Simulation summary

A Co(Cu) center (site 1 of 2) in Cu₂SbTe₃ (space group Cc, No. 9) (1/12 substitution) was studied in PBEsol, where its density of states within about 0.4 eV of the Fermi level equals 0.471 states/eV per atom.

A neutral Ta interstitial in VTaCSi (space group P-3m1) (32-atom cell) was studied in PBEsol, where its density of states within about 0.4 eV of the Fermi level equals 0.482 states/eV per atom.

Nb₂Mo₂AlC₃ (space group P6₃/mmc, No. 194) was studied in r²SCAN, where its density of states within about 0.4 eV of the Fermi level equals 0.447 states/eV per atom.

A Hfᵢ× center in Hf₃ZrSe₃Te₅ (space group P3m1, No. 156) (48-atom supercell) was studied in HSE06+D3(BJ), where its density of states within about 0.4 eV of the Fermi level equals 0.224 states/eV per atom.

A Hᵢ× center in Sr₆AgIn (space group C2/m, No. 12) (32-atom supercell) was studied in MS0, where its density of states within about 0.4 eV of the Fermi level equals 0.879 states/eV per atom.

Within HSE06, a neutral Zr vacancy (15-fold site) in Zr2PdGe2 (space group C2/m) (30-atom cell) is found to have a density of states within about 0.4 eV of the Fermi level of 0.384 states/eV per atom.

Y substituting for Pd in VPd3 (space group Pm-3m) (1 in 24) was studied in HISS (remark: doubtful: the cells may be in different spin or electronic states, so their differences needn't come from the stated change), where its density of states within about 0.4 eV of the Fermi level equals 0.314 states/eV per atom, its spin polarisation near the Fermi level equals 6.24 %, its net spin moment of the cell equals 18.87 μB and its largest spin moment on one atom equals 2.446 μB.

Within r²SCAN, a Fe(Co) center in CoPtNi₂ (space group I4/mmm, No. 139) (1/8 substitution) is found to have a density of states within about 0.4 eV of the Fermi level of 0.953 states/eV per atom, a spin polarisation near the Fermi level of -70.84 %, a net spin moment of the cell of 33.36 μB and a largest spin moment on one atom of 3.271 μB.

YPd₆Ga₄ (space group P-6m2, No. 187) was studied in r²SCAN, where its density of states within about 0.4 eV of the Fermi level equals 0.388 states/eV per atom.

Within PBEsol, TiPd4 (space group I4/m) is found to have a density of states within about 0.4 eV of the Fermi level of 0.887 states/eV per atom.

Within PBEsol, a Ni(Co) center in FeCoB₂ (space group Amm2, No. 38) (25% Ni-doped, at a (100) biaxial strain of +2% (ordered structure's axes)) is found to have a density of states within about 0.4 eV of the Fermi level of 0.603 states/eV per atom, a spin polarisation near the Fermi level of -18.52 %, a net spin moment of the cell of 3.217 μB and a largest spin moment on one atom of 0.968 μB.

Ti2CoGa (space group P4/mmm) was studied in LDA, where its density of states within about 0.4 eV of the Fermi level equals 1.044 states/eV per atom.

A Na(Ta) center (site 3 of 3) in 4H(a)-tantalum diselenide (1/12 substitution) was studied in r2SCAN+D3(BJ), where its density of states within about 0.4 eV of the Fermi level equals 0.547 states/eV per atom.

NiTi (space group Pnma, No. 62) was studied in HSE06, where its density of states within about 0.4 eV of the Fermi level equals 0.483 states/eV per atom.

Within PBEsol, Ca₂PdZn₃Al₄ (space group P-4m2, No. 115) is found to have a density of states within about 0.4 eV of the Fermi level of 0.442 states/eV per atom.

Within HSE06, a Br(O) center in CuO (cupric oxide) (space group P4₂/mmc, No. 131) (1/16 substitution) is found to have a density of states within about 0.4 eV of the Fermi level of 0.309 states/eV per atom.